Calculations on polar orthorhombic (Pca21) Hf0.5Zr0.5O2 ((111) film at 0% biaxial strain, one quasi-random Hf16Zr16O64 cell, single domain, axis 1 the long one and 3 along the polarization as counted from fluorite) with r2SCAN+rVV10 yield a clamped-ion piezoelectric constant e33 of 0.64 C/m², an internal-strain part of the piezoelectric constant e33 of -2.16 C/m² and a clamped-ion elastic constant C33 of 439 GPa. With harmonic transition-state theory on RPBE//rev-vdW-DF2, we obtain for WOBr(a) → WO(a) + Br(a) on the W(110) facet a log10 of the forward rate constant in s⁻¹ (200 °C) of 5.9, a log10 of the forward rate constant in s⁻¹ (300 °C) of 7.0, a log10 of the forward rate constant in s⁻¹ (400 °C) of 7.9 and a log10 of the backward rate constant in s⁻¹ (300 °C, per site at unit coverages) of 12.0. With transition-state theory on r2SCAN+rVV10, we obtain for one Ar atom in SiO2 (amorphous, low density) (in the ring of 10 Si and 10 O forming one cell's limiting constriction, whose centre lies 2.87 Å from the nearest atom of the undistorted network, shortest contact 2.97 Å for Ar···O) (remark: not checked against measurements; the glass is a bond-switching model; the top is approximate, as no saddle converged; uncertain by an order of magnitude or more; a real film may be far more permeable) a log10 of the permeability in mol/(m s Pa) (that cell's, dilute gas, 25 °C) of -12.8, a log10 of the permeability in mol/(m s Pa) (that cell's, dilute gas, 200 °C) of -13.1, a log10 of the permeability in mol/(m s Pa) (that cell's, dilute gas, 400 °C) of -13.2 and a log10 of the permeability in mol/(m s Pa) (that cell's, dilute gas, 900 °C) of -13.3. With HSE06 hybrid DFT, we obtain for one N atom replacing one O atom in amorphous In-Ga-Zn oxide (In:Ga:Zn atomic ratio 3:1:1) (on a fourfold O site with Zn (2.00, 2.06 Å) and In (2.12, 2.21 Å) neighbors in the pristine host, Fermi energy at the conduction band edge, with respect to ½N2 and ½O2) (remark: a learned potential made the glass; not checked against measurements, and a related check on crystals missed; a single hole may be bound too weakly; one site in one model) a formation energy (charge 0) of 4.83 eV. With scalar-relativistic LDA, we obtain for an isolated pair of neutral Ge and Sn atoms (lowest electronic state found, relative to the separate atoms) (remark: not checked against measurements) an interaction energy (1.3 Å apart) of 41.04 eV, an interaction energy (1.4 Å apart) of 25.49 eV, an interaction energy (1.5 Å apart) of 15.40 eV, an interaction energy (1.6 Å apart) of 8.753 eV, an interaction energy (1.8 Å apart) of 1.484 eV and an interaction energy (2 Å apart) of -1.506 eV. With RPBE//rev-vdW-DF2, we obtain for SiCl adsorbed on Ni/Si-terminated NiSi(111) precovered with 3.5 Cl per nm² (1.16 nm² cell) (remark: the same calculation in rev-vdW-DF2 missed its lab check on clean surfaces) a formation energy (against SiH4(g), HCl(g) and H2(g)) of -0.98 eV and a change in adsorption energy from the clean surface (positive if weaker) of 0.42 eV. With r2SCAN meta-GGA, we obtain for Re at the Si position in beta-Si3N4 a Bader charge of the Re atom (defect charge +2) of 2.26 e, a Bader charge of the Re atom (defect charge +1) of 2.07 e, a Bader charge of the Re atom (defect charge 0) of 1.77 e, a Bader charge of the Re atom (defect charge -1) of 1.44 e, a Bader charge of the Re atom (defect charge -3) of 0.82 e and a Bader charge of the Re atom (defect charge -4) of 0.68 e. Calculations on an In atom (bonded to 5 O; 3.92 Å from the defect) at interstitial H (charge +1; as a hydroxyl; nearest metals Ga at 2.4 Å, Ga at 2.5 Å, Ga at 2.6 Å, Ga at 2.6 Å and In at 2.7 Å) in In-Ga-Zn oxide (amorphous, 1:4:1 metal atomic ratio) with HSE06 on r2SCAN geometries (remark: such values missed their lab check, which had only other elements; a learned potential made the glass) yield a quadrupole coupling C_Q of ¹¹⁵In of -298 MHz. With HSE06 on r2SCAN+rVV10 geometries, we obtain for Y-doped, O-deficient tetragonal HfO2 (P42/nmc) with Y on 6.25% of cation sites and compensating vacancies on 1.56% of O sites (film constrained in plane to the (001) net of the polar phase, biaxially strained by -2%, own lowest-energy orientation, alloy modeled by one Hf30Y2O63 SQS) (remark: not checked against measurements) a calculated band gap (counting any defect levels) of 6.0 eV. Calculations on the transition state of the gas-phase reaction HfCp2Cl2 + HOSiH2OSiH2OH → Hf(OSiH2OSiH2OH)CpCl2 + CpH (singlet path, step 2 of 2; path: direct proton transfer from the second OH; second reactant: a molecular model of a pair of neighbouring silanols; surface modeled: silica) with ωB97X-D3(BJ) yield a Hf-C distance (bond that the reaction breaks) of 3.50 Å, a Hf-C Mayer bond order (bond that the reaction breaks) of 0.16, a H-O distance (shorter bond that the reaction breaks) of 1.23 Å, a H-O Mayer bond order (shorter bond that the reaction breaks) of 0.41, a H-O distance (longer bond that the reaction breaks) of 2.64 Å and a H-O Mayer bond order (longer bond that the reaction breaks) of 0.00. Calculations on amorphous HfO2 bearing 6.7 OH per nm², with adsorbed CF4 (intact molecule, surface coverage 0.84 nm^-2) with r2SCAN+rVV10 (remark: not checked against measurements; one small patch, and a learned potential made the glass) yield an adsorption energy (negative if bound) of -0.39 eV. With r2SCAN+rVV10, we obtain for the reaction Si2H6(g) → SiH3* + SiH3* (dissociative adsorption) at the two atoms of one dimer (bare Si and bare Si) on otherwise H-covered Si(001)-2×1, with one Ge atom just under the site (2.36 nm² cell) a length of the new Si-Si bond in the product (shorter of two) of 2.34 Å and a length of the new Si-Si bond in the product (longer of two) of 2.34 Å. Calculations on Ti_Si in RhSi(011) (MnP type, Si termination, depth 2.6 Å) (b < a < c setting) with rev-vdW-DF2 (remark: this method missed its lab check on pure metals) yield a substitution energy (Ti taken from solid Ti, Si returned to solid Si) of 0.31 eV and a segregation energy (from the like site 4.2 Å deep, negative if this site is favored) of -0.75 eV. With r2SCAN + a Boltzmann size-effect model, we obtain for the lutetium palladium silicide LuPd2Si2 (I4/mmm) ((001) surface orientation, [100] transport direction, no grain boundaries, purely diffuse surface scattering) (remark: not checked against measurements; its bulk resistivity comes from a calculation that missed its lab check) a square-wire resistivity at 295 K (5 nm wide) of 56.9 μΩ cm, a square-wire resistivity at 295 K (10 nm wide) of 39.1 μΩ cm and a square-wire resistivity at 295 K (20 nm wide) of 30.2 μΩ cm. Calculations on a neutral Cu atom interacting with a neutral La atom in vacuum (lowest state found, a positive value means La is the positive end of the dipole) with scalar-relativistic r2SCAN yield a dipole moment (0.3 Å apart) of 0.97 D, a dipole moment (0.35 Å apart) of 0.89 D, a dipole moment (0.4 Å apart) of 0.44 D, a dipole moment (0.45 Å apart) of 0.16 D, a dipole moment (0.5 Å apart) of -0.45 D and a dipole moment (0.6 Å apart) of 1.31 D. Calculations on Cu_i in a-SiBCN:H (8% H) (q = +1, average of the lowest-energy sites of the cells) with r2SCAN meta-GGA (remark: this method missed its lab check; the glass is a bond-switching model; the guest binds to a flaw of the glass in some cells) yield a distance from Cu to its nearest atom of 1.94 Å.